First-principles data

DFT (r2SCAN) predicts that Y4ZrN5(001) in I4/m has a γ_surf of 1.2 J/m².

DFT (r2SCAN) gives LiMgAg3(112) in P2_1/m a γ_surf of 0.9 J/m².

DFT (r2SCAN) predicts that Zr4AlN2(023) in Cmcm has a γ_surf of 1.9 J/m².

DFT (r2SCAN) predicts that the (011) surface of K2Cd2O3 in P21/c has a γ_surf of 0.6 J/m².

DFT (r2SCAN) gives the (10-17) surface of NiGeO3 in R-3 a γ_surf of 1.2 J/m².

DFT (r2SCAN) gives the (112) surface of PmBi2 in Pnma a γ_surf of 0.5 J/m².

r2SCAN+U predicts that the (21-31) facet of trimanganese tellurate (Mn3TeO6) in R-3 has a γ_surf of 0.9 J/m².

DFT-PBEsol gives ThAl3(30-31) in P6_3/mmc a γ_surf of 1.4 J/m².

r2SCAN+rVV10 gives the (10-12) surface of SrSiTeO6 in P312 (remark: may be polar) a γ_surf of 1.3 J/m².

DFT (r2SCAN) gives SmMn2Ge2(103) in I4/mmm a γ_surf of 1.0 J/m².

r2SCAN+rVV10 gives rock-salt lanthanum monosulphide(100) a γ_surf of 0.8 J/m².

r2SCAN+rVV10 predicts that TcIn32As7P24(10-1) in P1 has a γ_surf of 0.8 J/m².

DFT (r2SCAN) gives LaRh5P2(110) in Immm a γ_surf of 1.7 J/m².

DFT (r2SCAN) gives Nd3IO7(011) in C222_1 a γ_surf of 0.5 J/m².

DFT (r2SCAN) predicts that Zr2SeS2(100) in Fddd has a γ_surf of 0.5 J/m².

DFT (r2SCAN) predicts that Zr5Pb3Te(11-22) in P6_3/mcm has a γ_surf of 0.9 J/m².

DFT (r2SCAN) predicts that Y3GaC(210) in Pm-3m has a γ_surf of 1.4 J/m².

DFT (r2SCAN) predicts that Zr5Sb3O(11-22) in P6_3/mcm has a γ_surf of 1.0 J/m².

DFT (r2SCAN) predicts that Mn3Fe9Rh(-121) in P1 has a γ_surf of 2.1 J/m².

DFT (r2SCAN) gives Ba4Nb2O9(01-11) in P321 a γ_surf of 0.8 J/m².

DFT (r2SCAN) gives the (21-30) surface of Zr6CoBi2 in P-62m (no spin) a γ_surf of 1.4 J/m².

DFT (r2SCAN) gives Y3Mg2Pd3(0001) in P6_3/mcm a γ_surf of 1.1 J/m².

DFT (r2SCAN) gives AcCu2Zn9(310) in I4_1/amd a γ_surf of 1.3 J/m².

DFT (r2SCAN) predicts that Zr4AgN2(001) in Cmcm has a γ_surf of 1.9 J/m².